According to r2SCAN+U, Sr2CoSbO6 (No. 2) has a density of 6.06 g/cm³ and an energy relative to competing phases of -2 meV/atom. According to r2SCAN, CsAu(IO3)4 (No. 2) has a density of 5.38 g/cm³, an energy relative to competing phases of 40 meV/atom and a cohesive energy E_c of 2.82 eV/atom. According to r2SCAN+rVV10, BeAl2Se4 (No. 82) has a formation energy of -0.99 eV/atom. According to PBE, Li2SiTeO6 (No. 2) has a formation energy of -1.83 eV/atom.